{"formula": "trimethylsilylated α-cristobalite SiO₂(101) (2.4 OSiMe3/nm², 2.4 OH/nm²)", "case": "S atom (in F3S; bonded to 3 F, and to C of the surface) of reacted SF4 (split into CH3F3S (with CH3 from the slab, with no bond to the surface) and F (on Si)), adsorbate coverage of 0.61 per nm²", "xc": "r2SCAN ΔSCF on r2SCAN+rVV10 geometries", "remark": "its lab check passed, but had no case like this; one of several forms of this termination; other products may be lower", "S 2p3/2 core ionization energy (relative to the vacuum level of the surface with no adsorbate, calibrated using one experimental peak) [eV]": 173.34}